1. orthorhombic disilicon dinitride oxide (Si$_2$N$_2$O) (Cmc2$_1$, No. 36), As at an interstitial site (As$_\text{i}$), in the lowest-energy configuration along its migration path: PBEsol (remark: a rival form or path lies close; not checked against measurements) relaxation volume ΔV$_{rel}$ of the +1 charge state, Fermi energy at the valence band edge 5.6 Å^3, relaxation volume at charge +1, Fermi level at the bottom of the conduction band 16.0 Å^3
2. orthorhombic molybdenum mononitride (MoN) (Pnma, No. 62), F hopping between interstitial positions, top of the minimum-energy path for diffusion along [010], 2 Mo and 2 N in the coordination shell of F: r2SCAN (remark: rough, from a coarse k-mesh) relaxation volume 15.1 Å^3
3. cubic yttrium oxide, Hf–Ca complex (Hf$_\text{Y}$–Ca$_\text{Y}$), most stable configuration of each charge state: HSE06 (remark: not checked against measurements) relaxation volume ΔV$_{rel}$ of the 0 charge state -5.7 Å^3, minimum dE_f/dε over defect orientations for biaxial tensile strain in the (001) plane, charge state 0 49 meV/%, maximum dE_f/dε over defect orientations for biaxial tensile strain in the (001) plane, charge state 0 62 meV/%, lowest slope of formation energy vs. tensile strain among defect orientations, uniaxial stress along [110], charge 0 2 meV/%, strain derivative of the defect formation energy for uniaxial stress along [110] (tensile strain positive), charge state 0, maximum over defect orientations 39 meV/%
4. rhombohedral perovskite lanthanum aluminate, Br at an interstitial site (Br$_\text{i}$), in the lowest-energy configuration along its migration path: HSE06 (remark: rough, as the host's stress is far from linear; a rival form or path lies close; not checked against measurements) relaxation volume ΔV$_{rel}$ of the -1 charge state, Fermi energy at the valence band edge 34.3 Å^3, relaxation volume at charge -1, Fermi level at the bottom of the conduction band 35.7 Å^3
5. alpha-quartz silica (P3$_2$21, No. 154), H–Zr complex (H$_\text{i}$–Zr$_\text{Si}$), most stable configuration of each charge state: HSE06 (remark: not checked against measurements) relaxation volume ΔV$_{rel}$ of the +1 charge state, Fermi energy at the valence band edge 19.4 Å^3, relaxation volume at charge +1, Fermi level at the bottom of the conduction band 36.2 Å^3, ∂E^f/∂ε$_{biax}$, (001) plane, tensile ε > 0, q = +1, E$_F$ = VBM -70 meV/%, dE_f/dε for uniaxial stress ∥ [100] (ε > 0 in tension, q = +1, E$_F$ = E$_{VBM}$, min. over orientations) -73 meV/%, maximum strain derivative of the defect formation energy over orientations, uniaxial tension along [100], charge state +1, Fermi level at the VBM 14 meV/%
6. diamond cubic silicon, S–Al complex (S$_\text{Si}$–Al$_\text{Si}$), most stable configuration of each charge state: HSE06 relaxation volume ΔV$_{rel}$ of the 0 charge state 4.9 Å^3, minimum dE_f/dε over defect orientations for biaxial tensile strain in the (001) plane, charge state 0 -49 meV/%, maximum dE_f/dε over defect orientations for biaxial tensile strain in the (001) plane, charge state 0 -14 meV/%, lowest slope of formation energy vs. tensile strain among defect orientations, uniaxial stress along [110], charge 0 -59 meV/%, strain derivative of the defect formation energy for uniaxial stress along [110] (tensile strain positive), charge state 0, maximum over defect orientations 13 meV/%
7. Au (Fm-3m), interstitial N, most stable site, N next to 4 Au: r2SCAN (remark: rough, from a coarse k-mesh) relaxation volume 12.4 Å^3
8. ZB gallium arsenide, vacancy–Mg complex (Va$_\text{As}$–Mg$_\text{Ga}$), most stable configuration of each charge state: HSE06 relaxation volume ΔV$_{rel}$ of the 0 charge state -8.1 Å^3, minimum dE_f/dε over defect orientations for biaxial tensile strain in the (001) plane, charge state 0 40 meV/%, maximum dE_f/dε over defect orientations for biaxial tensile strain in the (001) plane, charge state 0 45 meV/%, lowest slope of formation energy vs. tensile strain among defect orientations, uniaxial stress along [110], charge 0 -8 meV/%, strain derivative of the defect formation energy for uniaxial stress along [110] (tensile strain positive), charge state 0, maximum over defect orientations 53 meV/%
9. hexagonal tantalum diboride (TaB$_2$) (P6/mmm, No. 191), one Cl atom captured by the B monovacancy, nearest neighbors of Cl: 1 B: r2SCAN (remark: the real crystal is probably full of vacancies, unlike this ideal one; rough, from a coarse k-mesh) relaxation volume 17.6 Å^3
10. monoclinic hafnium oxide (P2$_1$/c, No. 14), Nb–F complex (Nb$_\text{Hf}$–F$_\text{O}$), most stable configuration of each charge state: HSE06 (remark: the pair may not be bound; not checked against measurements) relaxation volume ΔV$_{rel}$ of the +2 charge state, Fermi energy at the valence band edge -2.7 Å^3, relaxation volume at charge +2, Fermi level at the bottom of the conduction band -2.5 Å^3, ∂E^f/∂ε$_{biax}$, (001) plane, tensile ε > 0, q = +2, E$_F$ = VBM 122 meV/%, strain derivative of the defect formation energy under uniaxial tension along [100], charge state +2, Fermi level at the VBM 91 meV/%
11. HZO (HfZrO$_4$) (Pc, No. 7), Sc–F complex (Sc$_\text{Hf}$–F$_\text{O}$), ordered alloy, ground-state structure in each charge state: HSEsol (remark: not checked against measurements) relaxation volume ΔV$_{rel}$ of the 0 charge state 0.2 Å^3, dE_f/dε for biaxial strain in the (001) plane, tension positive, q = 0 12 meV/%, formation energy change per unit tensile strain under [100] uniaxial stress, defect charge 0 5 meV/%
12. 4H-silicon carbide (P6$_3$mc, No. 186), O–Ti complex (O$_\text{i}$–Ti$_\text{Si}$), most stable configuration of each charge state: DD-r2SCAN (remark: not checked against measurements) relaxation volume ΔV$_{rel}$ of the 0 charge state 14.9 Å^3, dE_f/dε for biaxial strain in the (001) plane, tension positive, q = 0 -252 meV/%, lowest slope of formation energy vs. tensile strain among defect orientations, uniaxial stress along [100], charge 0 -119 meV/%, strain derivative of the defect formation energy for uniaxial stress along [100] (tensile strain positive), charge state 0, maximum over defect orientations -63 meV/%
13. monoclinic ZrO2 (P21/c), interstitial Pt, in the lowest form on its migration path: PBEsol (remark: a rival form or path lies close; not checked against measurements) relaxation volume ΔV$_{rel}$ of the +2 charge state, Fermi energy at the valence band edge 12.4 Å^3, relaxation volume at charge +2, Fermi level at the bottom of the conduction band 14.3 Å^3
14. alpha-alumina, N–C complex (N$_\text{O}$–C$_\text{O}$), most stable configuration of each charge state: DD-r2SCAN (remark: not checked against measurements) relaxation volume ΔV$_{rel}$ of the -1 charge state, Fermi energy at the valence band edge 7.5 Å^3, relaxation volume at charge -1, Fermi level at the bottom of the conduction band -0.6 Å^3, ∂E^f/∂ε$_{biax}$, (001) plane, tensile ε > 0, q = -1, E$_F$ = VBM -371 meV/%, dE_f/dε for uniaxial stress ∥ [100] (ε > 0 in tension, q = -1, E$_F$ = E$_{VBM}$, min. over orientations) -169 meV/%, maximum strain derivative of the defect formation energy over orientations, uniaxial tension along [100], charge state -1, Fermi level at the VBM -81 meV/%
15. cubic boron nitride, C–Be complex (C$_\text{N}$–Be$_\text{B}$), most stable configuration of each charge state: DD-r2SCAN (remark: the pair may not be bound; not checked against measurements) relaxation volume ΔV$_{rel}$ of the -2 charge state, Fermi energy at the valence band edge 5.5 Å^3, relaxation volume at charge -2, Fermi level at the bottom of the conduction band 4.2 Å^3, ∂E^f/∂ε$_{biax}$, (001) plane, tensile ε > 0, q = -2, E$_F$ = VBM -219 meV/%, strain derivative of the defect formation energy under uniaxial tension along [110], charge state -2, Fermi level at the VBM -111 meV/%
16. zincblende zinc sulfide (F-43m, No. 216), vacancy–Al complex (Va$_\text{S}$–Al$_\text{Zn}$), most stable configuration of each charge state: DD-r2SCAN (remark: the pair may not be bound; not checked against measurements) relaxation volume ΔV$_{rel}$ of the +3 charge state, Fermi energy at the valence band edge 28.8 Å^3, relaxation volume at charge +3, Fermi level at the bottom of the conduction band 58.4 Å^3, ∂E^f/∂ε$_{biax}$, (001) plane, tensile ε > 0, q = +3, E$_F$ = VBM -115 meV/%, dE_f/dε for uniaxial stress ∥ [110] (ε > 0 in tension, q = +3, E$_F$ = E$_{VBM}$, min. over orientations) -65 meV/%, maximum strain derivative of the defect formation energy over orientations, uniaxial tension along [110], charge state +3, Fermi level at the VBM -53 meV/%
17. alpha-gallium nitride, Be–B complex (Be$_\text{Ga}$–B$_\text{Ga}$), most stable configuration of each charge state: HSE06 (remark: the pair may not be bound; not checked against measurements) relaxation volume ΔV$_{rel}$ of the -1 charge state, Fermi energy at the valence band edge -20.0 Å^3, relaxation volume at charge -1, Fermi level at the bottom of the conduction band -26.1 Å^3, ∂E^f/∂ε$_{biax}$, (001) plane, tensile ε > 0, q = -1, E$_F$ = VBM 422 meV/%, dE_f/dε for uniaxial stress ∥ [100] (ε > 0 in tension, q = -1, E$_F$ = E$_{VBM}$, min. over orientations) 136 meV/%, maximum strain derivative of the defect formation energy over orientations, uniaxial tension along [100], charge state -1, Fermi level at the VBM 147 meV/%
18. monoclinic gallium oxide, Zn–Be complex (Zn$_\text{Ga}$–Be$_\text{Ga}$), most stable configuration of each charge state: DD-r2SCAN (remark: the pair may not be bound; not checked against measurements) relaxation volume ΔV$_{rel}$ of the -2 charge state, Fermi energy at the valence band edge -2.3 Å^3, relaxation volume at charge -2, Fermi level at the bottom of the conduction band -16.6 Å^3, ∂E^f/∂ε$_{biax}$, (001) plane, tensile ε > 0, q = -2, E$_F$ = VBM 12 meV/%, strain derivative of the defect formation energy under uniaxial tension along [100], charge state -2, Fermi level at the VBM -9 meV/%
19. bcc tungsten, Zr–vacancy pair (Va$_\text{W}$–Zr$_\text{W}$), in the lowest-energy configuration along its migration path: r2SCAN (remark: the same calculation in PBEsol missed its lab check) relaxation volume -0.9 Å^3
20. hexagonal tantalum nitride (TaN) (P-62m, No. 189), S hopping between interstitial positions, ground state S on a N site with the N kicked out, highest saddle point for migration along [001], S coordinated by 4 Ta and 2 N, host Ta and N displaced from lattice sites: r2SCAN (remark: rough, from a coarse k-mesh) relaxation volume 18.6 Å^3
21. α-quartz GeO2 (P3121), Mg on Ge's site, in its lowest form at each charge: DD-r2SCAN (remark: a doubtful state; not checked against measurements) relaxation volume ΔV$_{rel}$ of the 0 charge state -7.2 Å^3, dE_f/dε for biaxial strain in the (001) plane, tension positive, q = 0 71 meV/%, lowest slope of formation energy vs. tensile strain among defect orientations, uniaxial stress along [100], charge 0 -49 meV/%, strain derivative of the defect formation energy for uniaxial stress along [100] (tensile strain positive), charge state 0, maximum over defect orientations 121 meV/%
22. cubic zinc telluride, H–Cl complex (H$_\text{i}$–Cl$_\text{Te}$), most stable configuration of each charge state: DD-r2SCAN (remark: the pair may not be bound; not checked against measurements) relaxation volume ΔV$_{rel}$ of the +2 charge state, Fermi energy at the valence band edge 27.1 Å^3, relaxation volume at charge +2, Fermi level at the bottom of the conduction band 60.9 Å^3, minimum dE_f/dε over defect orientations for biaxial tensile strain in the (001) plane, q = +2, E$_F$ at the VBM -80 meV/%, biaxial strain coefficient of the defect formation energy ((001) plane, tensile positive), highest value over all orientations, charge state +2, Fermi energy at the valence-band edge -76 meV/%, dE_f/dε for uniaxial stress ∥ [110] (ε > 0 in tension, q = +2, E$_F$ = E$_{VBM}$, min. over orientations) -47 meV/%, maximum strain derivative of the defect formation energy over orientations, uniaxial tension along [110], charge state +2, Fermi level at the VBM -32 meV/%
23. cubic aluminum (Al) (Fm-3m, No. 225), vacancy-mediated Al self-diffusion, matrix self-diffusion: r2SCAN relaxation volume in the lowest-energy state -4.0 Å^3, relaxation volume ΔV$_{rel}$ at the transition state -0.3 Å^3
24. bixbyite indium oxide, vacancy–Mg complex (Va$_\text{In}$–Mg$_\text{In}$), most stable configuration of each charge state: DD-r2SCAN (remark: not checked against measurements) relaxation volume ΔV$_{rel}$ of the -1 charge state, Fermi energy at the valence band edge -1.8 Å^3, relaxation volume at charge -1, Fermi level at the bottom of the conduction band -7.5 Å^3